corundum-type gallium(III) oxide by PET-OMAD-S (machine-learned potential) → energy relative to the C2/m structure 8.44 meV/atom
AgBO2 (silver metaborate) (#122) by HSE (remark: doubtful: it includes the strain energy of another functional's geometry) → energy relative to the C2/m structure 97.78 meV/atom
GaNbO4 (gallium niobate) (#82) by RPA@r²SCAN → energy relative to the C2/m structure 147.9 meV/atom
ε-indium(III) sulfide by GGA-PBEsol → energy relative to the C2/m structure -11.30 meV/atom